First-principles data

| Compound | Symmetry | Theory | Electric field gradient (EFG) Vzz at copper nuclei [×10²¹ V/m²] | Electric field gradient asymmetry η at the copper nucleus | Unsigned quadrupole coupling constant (QCC) of Cu [MHz] | Cu NQR frequency ν_NQR (highest line) [MHz] |
|---|---|---|---|---|---|---|
| Pd3CuAg2 | Cmmm | DFT (r2SCAN) | -1.25 | 0.13 | 6.66 | 3.34 |